First-principles data

decomposition of RuCl2* to RuCl* + Cl* on Ru/Si-terminated RuSi(110) in the CsCl structure type, preloaded with 14.4 Si/nm², 0.97 nm² surface supercell | harmonic transition-state theory on optB88-vdW//rev-vdW-DF2 (remark: the same calculation in rev-vdW-DF2 missed its lab check on clean surfaces' barriers; the surface itself rearranges; an adsorbed state may be short-lived; the saddle has no imaginary mode on a rigid slab; a lower path, on which other bonds change too, may exist) | base-10 logarithm of the forward reaction rate constant in s⁻¹ at 200 °C: 7.7 | base-10 logarithm of the forward reaction rate constant in s⁻¹ at 300 °C: 8.6 | base-10 logarithm of the forward reaction rate constant in s⁻¹ at 400 °C: 9.2
baddeleyite-type hafnium dioxide, vacancy-Ti pair (V_O–Ti_Hf), ground-state configuration in each charge state | HSE06 hybrid DFT (remark: not checked against measurements) | charge-state transition level (+/0) referenced to the VBM: 4.17 eV | pressure coefficient of the (+1/0) transition level relative to the valence band maximum: -2 meV/GPa | pressure coefficient of the depth of the (+1/0) charge transition level below the conduction band edge: 2 meV/GPa
gaseous InCl2(OSiH3), name: dichloro(siloxo)indium | G0W0@ωB97X-D3(BJ)//ωB97X-D3(BJ) (remark: not checked against measurements) | binding energy of occupied level 2 counted down from the HOMO, degenerate levels counted once: 12.2 eV | binding energy of occupied level 3 counted down from the HOMO, degenerate levels counted once: 12.5 eV | binding energy of occupied level 4 counted down from the HOMO, degenerate levels counted once: 12.9 eV | binding energy of occupied level 5 counted down from the HOMO, degenerate levels counted once: 13.7 eV | binding energy of occupied level 6 counted down from the HOMO, degenerate levels counted once: 13.9 eV | binding energy of occupied level 7 counted down from the HOMO, degenerate levels counted once: 14.0 eV
inward migration of O at the (0001) surface of ferromagnetic Co, 4.2 oxygen adatoms per square nanometer (2 per cell), all left on the surface but the most weakly bound, which moves from its best buried site no deeper than 2.15 Å to its best site 2.15 to 4.3 Å deep | rev-vdW-DF2 (remark: not checked against measurements; a lower route may have been missed) | overall energy barrier without zero-point correction: 1.54 eV | ZPE correction to Ea: -0.01 eV | rate prefactor ν at 300 °C: 6e+12 s⁻¹